Simulation summary

supported Pd_6 cluster on bare RuAl(110), unreacted with the surface by r²SCAN+rVV10 (remark: this method missed its lab check; the slab's magnetism may be an artefact) -> energy of the non-flat (heaped or upright) geometry referenced to the flat-lying geometry 1.35 eV